With LAK on r2SCAN geometries, we obtain for an O atom (bonded to 1 In, 2 Ga and 1 Zn at 1.96 to 2.16 Å) in amorphous InGaZnO_x (In/Ga/Zn molar ratio 1/3/2) (pristine, quenched model 8) (remark: such values missed their lab check; a learned potential made the glass) a quadrupole coupling C_Q of ¹⁷O of -2.93 MHz.
With HSE06 on r2SCAN geometries, we obtain for an O atom (bonded to 1 In, 1 Ga and 1 Zn; 3.95 Å from the defect) at an O vacancy holding one H (charge -1; as H on metal; the missing O was bonded to 2 In and 2 Zn; nearest metals In at 2.2 Å, In at 2.3 Å, Zn at 2.4 Å, Ga at 2.9 Å and Zn at 3.0 Å) in amorphous InGaZnO_x (In/Ga/Zn molar ratio 2/1/3) (remark: such values missed their lab check; a learned potential made the glass; it may ionize in a larger cell; metals trap two of the electrons, and in HSE06 such forms are almost never as stable as charge +1) a quadrupole coupling C_Q of ¹⁷O of 4.99 MHz.